First-principles data

With LAK on r2SCAN geometries, we obtain for P63mc 4H-SiC with 2.78% Al occupancy of the Si sublattice (1.3×10²¹ cm⁻³) (periodic array of neutral dopants, site beside 4 C (hexagonal), at the undoped r2SCAN lattice, site symmetry 3m, no spin-orbit coupling) (remark: not checked against measurements; another form is close in energy, and other methods may prefer it) a free holes per dopant of 1. With PBEsol + Boltzmann transport, we obtain for ditantalum silicide (space group I4/mcm, tetragonal) (remark: the same calculation in r2SCAN missed its lab check) a phonon-limited electrical resistivity along a at 673 K of 107 micro-ohm cm, a ρc(673 K), phonon-limited of 64.9 micro-ohm cm and an average electrical resistivity over crystal directions at 673 K, phonon scattering only of 87.8 micro-ohm cm. With r2SCAN-D4//PBE0-D3(BJ), we obtain for the gas-phase reaction PMe2(OMe) → PMe2 + OMe (remark: not checked against measurements) a reaction enthalpy for bond cleavage at 298 K of 320.7 kJ mol⁻¹. Calculations on the CO2/Ru(0001) adsorption system with r2SCAN+rVV10//rev-vdW-DF2 (remark: the same calculation in rev-vdW-DF2 missed its lab check on binding energies) yield a free energy of adsorption with harmonic vibrational contributions at 200 °C and 10 Pa of 0.40 eV, a free energy of adsorption with harmonic vibrational contributions at 300 °C and 10 Pa of 0.64 eV and a free energy of adsorption with harmonic vibrational contributions at 400 °C and 10 Pa of 0.88 eV. Calculations on Cu at the Si position (Cu(Si)) in 3C-silicon carbide (neutral, 3 unpaired electrons) with HSE06 (remark: from a small supercell, whose images affect the defect strongly) yield a Cu self-force constant (same in all directions) of 10.1 eV/Å². Calculations on a Ga atom (neighbours O at 1.76, 1.83, 1.85 and 1.90 Å; nearest metal Ga at 2.97 Å; 4.24 Å from the defect) at an O vacancy (charge +1; the missing O was bonded to 1 In and 2 Ga; nearest metals Ga at 2.1 Å, In at 2.1 Å, Ga at 2.6 Å, Ga at 2.9 Å and Ga at 3.4 Å) in In-Ga-O in the amorphous phase (In:Ga at. ratio 1:5) with HSE06 on r2SCAN geometries (remark: a learned potential made the glass; it may ionize in a larger cell; this form is never the stable one in HSE06) yield a s-projected atomic spin population (PAW sphere) of 0.008 electrons, an atomic p spin population (PAW sphere) of 0.008 electrons and a d-orbital spin population in the atom's PAW sphere of 0.001 electrons. With scalar-relativistic LDA, we obtain for an isolated neutral Cl–Pb atom pair (lowest electronic state found, relative to the separate atoms) (remark: not checked against measurements; lacks spin-orbit coupling, which matters here) an interaction energy at a separation of 1 Å of 163.3 eV, an interaction energy at a separation of 1.1 Å of 107.5 eV, an interaction energy at a separation of 1.2 Å of 71.22 eV, an interaction energy at a separation of 1.3 Å of 46.84 eV, an interaction energy at a separation of 1.4 Å of 30.13 eV and an interaction energy at a separation of 1.5 Å of 18.60 eV. With PBEsol, we obtain for ScCd3 (space group P6_3/mmc, hexagonal) (r2SCAN structure) a ρ₀λ product along a (constant mean free path approximation) of 14.6 ×10⁻¹⁶ Ω m², a ρ₀λ product along c (constant mean free path approximation) of 13.1 ×10⁻¹⁶ Ω m² and a ρλ (constant λ, from direction-averaged σ) of 14.0 ×10⁻¹⁶ Ω m². Calculations on F occupying the oxygen site in amorphous 1:4:1 In-Ga-Zn oxide (charge -1, as a fluoride ion, with two electrons trapped near it, with F bonded to Zn at 2.02 Å, Zn at 2.05 Å, In at 2.35 Å) with r2SCAN (remark: a learned potential made the glass) yield a maximum harmonic wavenumber ν̃_max of the defect atoms, host held fixed of 337 cm⁻¹ and a net Bader charge of that fluorine atom of -0.82 e. With r2SCAN, we obtain for an O vacancy near the interface of orthorhombic Hf0.5Zr0.5O2(100) on amorphous SiO2 (5.0 Å into the amorphous SiO2 from interface 1, total charge +1, reaction: Si-H-Si → Si-Si + H on a nearby anion) (remark: one path at one site in one model; not checked against measurements) an energy barrier from the initial state to the transition state of 1.54 eV. With CCSD(T)//PBE0-D3(BJ), we obtain for the gas-phase reaction SiH2(NHtBu)2 + HF → SiHF(NHtBu)2 + H2 a reaction enthalpy at 298 K of -150.1 kJ mol⁻¹. With PBEsol, we obtain for polar orthorhombic (Pca21) Hf0.5Zr0.5O2 with uncompensated vacancies on 1.56% of the O sites (stress-free, one quasi-random Hf16Zr16O63 cell, uniform polarization reversal with the polar and spacer layers swapping roles) (remark: the same calculation in r2SCAN+rVV10 missed its lab check; real films switch at far lower fields) an intrinsic coercive field from max. dE/dP along the path, forward switching of 14.7 MV/cm and an intrinsic coercive field from the maximum slope of the switching path, backward of 12.0 MV/cm. Calculations on an isolated neutral Cd–Bi atom pair (lowest electronic state found) with scalar-relativistic r2SCAN yield a ΔE from the lowest to the next-lowest electronic configuration found at R = 1.2 Å of 0.94 eV, a ΔE from the lowest to the next-lowest electronic configuration found at R = 1.3 Å of 0.08 eV, a ΔE from the lowest to the next-lowest electronic configuration found at R = 1.4 Å of 0.74 eV, a ΔE from the lowest to the next-lowest electronic configuration found at R = 2 Å of 0.94 eV, a ΔE from the lowest to the next-lowest electronic configuration found at R = 2.2 Å of 0.45 eV and a ΔE from the lowest to the next-lowest electronic configuration found at R = 2.4 Å of 0.05 eV. Calculations on cyclo[CH(CH3)CH2CH2CH2CH2] adsorbed on Rh(111) with optB88-vdW//rev-vdW-DF2 (remark: the same calculation in rev-vdW-DF2 missed its lab check) yield an adsorption energy, with more negative values meaning stronger binding of -0.88 eV and a reaction energy of formation from gaseous CH4 and gaseous H2 of 3.15 eV. Calculations on a N self-interstitial (N(i)) in wurtzite gallium(III) nitride (space group P6_3mc, hexagonal) (charge 0, Cs symmetry, local vibrational mode: the 3rd highest of 4, in a phonon gap) with PBEsol at r2SCAN's lattice (remark: its lab check passed, but had no case like this) yield a harmonic frequency ω of 438 cm⁻¹. With HSE06 ΔSCF on r2SCAN+rVV10 geometries, we obtain for a surface Si atom (bonded to N and 3 Si; 1.7 Å below the surface's top heavy atom; one of 4 alike) of NH2/H-terminated Si(100)-(2×1) (one of each per dimer, all NH2 on the same side of the dimer row) a Si 2p3/2 binding energy (referenced to the vacuum level, calibrated to one measured line) of 104.03 eV and a Si 2p3/2 core-level shift with respect to the substrate line of 0.68 eV. With rev-vdW-DF2, we obtain for CH3N(CH)CH3 adsorbed on Al/Co-terminated CoAl(110) (remark: some starts fell apart, so it may be short-lived) a sum of net atomic Bader charges over the adsorbate of -0.75 e, a ΔΦ_ads at an area of 0.91 nm² per adsorbate of -0.90 eV and a highest adsorbate normal-mode frequency (harmonic approximation) of 3022 cm⁻¹. Calculations on gaseous Ir(MeCp)(cod) (cod: 1,5-cyclooctadiene) with PBE0-D3(BJ) yield a smallest Ir-C interatomic distance, central atom to ligand of 2.093 Å, a maximum Ir-C distance between the central atom and its ligands of 2.278 Å, an IAO charge on the central Ir of 0.82 e and a net atomic charge of the central iridium atom by Bader partitioning of 0.56 e. With ωB97M-V//ωB97X-D3(BJ), we obtain for the gas-phase dissociation Hf(NCO)4⁺ → Hf(NCO)3⁺ + NCO (remark: not checked against measurements) a ΔE_diss(0 K) of 1.93 eV. Calculations on gaseous SnFI (name: fluoroiodotin) with ωB97M-V without VV10//ωB97X-D3(BJ) yield a net dipole moment of 3.09 D. With LAK on r2SCAN geometries, we obtain for an O atom (bonded to 1 Ga and 3 Zn at 1.94 to 2.11 Å) in Ga-Zn-O in the amorphous phase (Ga:Zn at. ratio 1:2) (defect-free, quenched sample 2) (remark: such values missed their lab check; a learned potential made the glass) a NQCC C_Q for ¹⁷O of 2.65 MHz. Calculations on gaseous SiMe2Cl2 (name: dichlorodimethylsilane) with ωB97M-V without VV10//ωB97X-D3(BJ) yield a net dipole moment of 2.34 D. With rev-vdW-DF2 on r2SCAN+rVV10 geometries, we obtain for the reaction Si-OH + NH3 → Si-NH2 + H2O of one molecule with one Si-OH bond in amorphous SiO2 with one OH group to six Si (modelled as Si36O75H6) (at one 1.61 Å bond picked as typical, with the attacked Si bonded to 4 O, and the leaving O to 1 H and 1 Si at an angle of 123° to the bond) (remark: the same calculation in r2SCAN+rVV10 missed its lab check on reaction energies; the glass is a bond-switching model) an E_products − E_reactants (free molecule and empty glass as reactants, byproduct removed to the gas phase) of 0.44 eV. With optB88-vdW//r2SCAN+rVV10, we obtain for the reaction HfCpCl3 → HfCl3* + C5H5* (HfCpCl3 = trichloro(cyclopentadienyl)hafnium) on bare Pt(111) (1.07 nm² cell) (remark: not checked against measurements; its electronic state is in doubt) an energy of the adsorbed products relative to the separated reactants of -2.91 eV.